Simulation summary

Au2Cu3Zn3 (Pmmm), Ni substituting for Cu (next to 4 Au, 4 Cu and 4 Zn), 1 in 12 by DFT-r2SCAN → density of states within about 0.4 eV of the Fermi level 0.293 states/eV per atom
CoAg (P-3m1, #164) by DFT (LDA) → density of states within about 0.4 eV of the Fermi level 1.007 states/eV per atom, spin polarisation near the Fermi level -67.47 %, largest spin moment on one atom 1.730 μB
W₂FeB₂ (P4/mbm, #127), Al-for-B substitution, 1-in-12 replacement by TM → density of states within about 0.4 eV of the Fermi level 0.474 states/eV per atom, spin polarisation near the Fermi level -18.39 %, net spin moment of the cell 11.01 μB, largest spin moment on one atom 1.745 μB
CaCu₂P₂ (P4/nmm, #129) by DFT-PBEsol → density of states within about 0.4 eV of the Fermi level 0.289 states/eV per atom
La₂NiCu₃Si₄ (P-4m2, #115), Pt-for-Cu substitution (site 1 of 3), 1-in-9 replacement by DFT-r2SCAN → density of states within about 0.4 eV of the Fermi level 0.367 states/eV per atom
spinel MgV₂O₄, Ca-for-vanadium substitution, 25% Ca-doped by vdW-DF (remark: not the ground state) → density of states within about 0.4 eV of the Fermi level 0.499 states/eV per atom, spin polarisation near the Fermi level 98.54 %, net spin moment of the cell 5 μB, largest spin moment on one atom 1.541 μB
Hf₂TiRu₄Al (Pmmm, #47) by DFT (LDA) → density of states within about 0.4 eV of the Fermi level 0.374 states/eV per atom
FePtMn₃Ni₃ (Pm, #6) by DFT-r2SCAN (remark: doubtful: the cells may differ in a second way, such as a distortion that only some of them made, so their differences needn't come from the stated change) → density of states within about 0.4 eV of the Fermi level 0.748 states/eV per atom, spin polarisation near the Fermi level -42.54 %, largest spin moment on one atom 3.563 μB
CaLa3Se4 (Cmmm) by DFT-PBEsol → density of states within about 0.4 eV of the Fermi level 0.516 states/eV per atom
AlB2-type YB₂, Sb-for-Y substitution, 1-in-18 replacement by DFT-HSE06 → density of states within about 0.4 eV of the Fermi level 0.214 states/eV per atom
La3Sc2Ge3 (P63/mcm) by r²SCAN+SOC → density of states within about 0.4 eV of the Fermi level 0.986 states/eV per atom
tetragonal SrRuO₃ (I4/mcm, #140), Zr-for-Ru substitution, 1-in-8 replacement by DFT-r2SCAN → density of states within about 0.4 eV of the Fermi level 0.244 states/eV per atom, spin polarisation near the Fermi level -85.79 %, net spin moment of the cell 14 μB, largest spin moment on one atom 1.352 μB